[EAM (force field)] Ni-Mo compound Ni₂Mo (space group P6₃/mmc, hexagonal): B0 = 157 GPa